BeBaPH (space group P3m1, #156) was studied in PET-MAD-S 1.6 (machine-learned potential), where its formation energy per atom equals -0.81 eV atom⁻¹.
Substitutional Cl on the O site (site 3 of 4) in AsNbO₄ (space group Pc, #7) (substitution level 1/16) was studied in PBEsol+SOC, where its net μ_spin per cell equals 0.998 μB, its largest local magnetic moment (spin contribution) equals 0.603 μB and its largest orbital moment magnitude on any atom equals 0.040 μB.